Computed values

bare Pnma-NiSi(010) (shortest cell edge along b), N atom (in N2; bonded to N) of reacted N2O (split into N2 (on Ni) and O (on Si)), at a coverage of 0.89/nm²; PBEsol ΔSCF on r²SCAN+rVV10 geometries (remark: not checked against measurements; the thin slab distorts; the surface is metastable, as it has a lower form; other products may be lower); N 1s core-electron binding energy shift (ΔCEBE) from N-bound N in N2O vapor, vacuum-referenced by adding the adsorbate-free surface's work function -4.48 eV
an isolated pair of neutral Mo and Te atoms, lowest electronic state found, head-on collision, by centre-of-mass energy; scalar-relativistic CCSD(T) (remark: not checked against measurements); distance of closest approach at 1 eV 2.005 Å; distance of closest approach at 3 eV 1.918 Å; distance of closest approach at 10 eV 1.746 Å; distance of closest approach at 30 eV 1.531 Å; distance of closest approach at 100 eV 1.235 Å; distance of closest approach at 300 eV 0.963 Å
single Al adatom on the mixed Al/Sc-terminated (211) surface of L1_2-Al3Sc, non-reconstructed surface, lowest-γ termination; RPBE (remark: not checked against measurements); E_f^eff at 300 °C (relative to stoichiometric bulk) 0.19 eV
reaction Si(OH)2(CH3)(OSiH3) + NH3 → Si(OH)2(CH3)(NH2) + SiH3(OH) in aqueous solution, pure water as a continuum only, non-dissociated solutes at 1 mol/L; DLPNO-CCSD(T)/CBS//B3LYP-D4 plus ωB97M-V/SMD solvation (remark: checked against only a few measurements); free energy of reaction ΔG_r (T = 25 °C) 56.4 kJ/mol